rev-vdW-DF2//r2SCAN+rVV10 gives the etch step O2(g) → 2 O (each on 3 Ti) (O2 breaking its O-O bond) on bare Ti-terminated TiN(111) (0.93 nm² supercell) (remark: not checked against measurements; its electronic state is in doubt; r2SCAN+rVV10's magnetism here may be an artefact) a reaction energy relative to the separated reactants of -11.33 eV.

PBE0-D3(BJ) on r2SCAN+rVV10 geometries gives the reaction Ti-O + HF → Ti-F + H-O of one molecule with one Ti-O bond in SrTiO3 in non-crystalline form (at one 1.8 Å bond picked as typical, with the attacked Ti bonded to 4 O, and the leaving O to 1 Ti and 4 Sr at angles of 83°, 86°, 106° and 120° to the bond) (remark: the same calculation in r2SCAN+rVV10 missed its lab check on reaction energies; a learned potential made the glass; other bonds change too; the search is unsure in glasses with a metal; the molecule falls apart with no barrier; the attacked bond doesn't fully break) a reaction energy ΔE referenced to the isolated molecule and the bare glass, negative if favorable of -0.68 eV.

r2SCAN+rVV10 gives the reaction SiH3* + H* → SiH4(g) (recombinative desorption) at an adatom and the nearest rest atom (N-SiH3 and In-H) on otherwise H-terminated InN(0001)-(2×2) with N adatoms (1.30 nm² supercell) (remark: not checked against measurements; a structure isn't fully relaxed; the reference surface relaxed to a lower form) an overall reaction energy, products separated of 3.22 eV and an energy required to desorb the gaseous product of 0.43 eV.

r2SCAN+rVV10//rev-vdW-DF2 predicts that CH3C* + O* → CH2C* + OH* on Ir(100) (remark: not checked against measurements) has a surface reaction energy ΔE, each adsorbate in its own cell of -0.02 eV.

optB88-vdW//rev-vdW-DF2 predicts that the reaction SiH2I2* → SiH2I* + I* on Si-terminated tetragonal WSi2(112) precovered with 4.0 N(CH3)2 per nm² (supercell area of 1.24 nm²) (remark: not checked against measurements) has a surface reaction energy ΔE, each adsorbate in its own cell of -0.93 eV.

rev-vdW-DF2 predicts that the reaction RuF5* + AlH2* → RuF4* + AlH2F* on the Al/Ru-terminated RuAl(110) surface (remark: this method puts whole depositions too far uphill) has a surface reaction energy ΔE, each adsorbate in its own cell of -2.55 eV.

RPBE//rev-vdW-DF2 predicts that the elementary step CH3O* → HCHO* + H* on the Al/Cu-terminated η2-CuAl(001) surface, with cell axes ordered b < c < a (remark: not checked against measurements) has a surface reaction energy ΔE, each adsorbate in its own cell of 0.41 eV.

PBE0-D3(BJ) on r2SCAN+rVV10 geometries predicts that the reaction Ge-Se + H2O → Ge-OH + H-Se of one molecule with one Ge-Se bond in GeSe in non-crystalline form (single 2.52 Å bond picked for low TS energy, attacked Ge 3-fold coordinated by Se, leaving Se 2-fold coordinated by Ge, bond angle at that Se 89°) (remark: the same calculation in r2SCAN+rVV10 missed its lab check on reaction energies; a learned potential made the glass; the attacked bond doesn't fully break) has a reaction energy ΔE referenced to the isolated molecule and the bare glass, negative if favorable of 0.40 eV.